Simulation summary

[LDA] Al2PSb (R3m), at 8 GPa: atomic volume = 22 Å³ per atom
[PBEsol] MnFe2Co (Pmmm): atomic volume = 11 Å³ per atom
[revPBE] PbMnCl2I2, free-standing 2D crystal, under an in-plane biaxial strain of +4.8%: net magnetization = 0.8 Bohr magnetons per atom
[PBEsol] Mg2GeSiN4 (Pc), +4.5% [100]/[010] shear strain: reciprocal of the direction-averaged inverse hole effective mass = 1.689 m₀, E_strain = 5.439 meV atom⁻¹, shearing stress = 3.448 GPa
[GFN1-xTB (tight binding)] Al2PAs (P3m1), -0.8% uniaxial deformation along [0001]: E_strain = 0.524 meV atom⁻¹, uniaxial normal stress (compression negative) = -0.986 GPa
[PBEsol] BaSc2ZrO6 (P4/mmm): softest optical mode frequency at q = 0 (negative if unstable) = -292.4 cm-1
[MACE-MPA-0 (machine-learned potential)] rock-salt InN, fixed HfN cell: polycrystalline longitudinal elastic wave velocity v_l = 7.269 km/s, shear sound speed (polycrystalline) = 3.838 km/s, Debye temperature from elastic constants = 563.6 K; vs measured: unstrained InN (wurtzite, P63mc): Debye temperature = 660 K (calorimetric, calorimetry)
[TPSS] PtCu5 (C2/m), +0.5% uniaxial deformation along [001]: density of states within about 0.2 eV of the Fermi energy = 0.314 states/eV per atom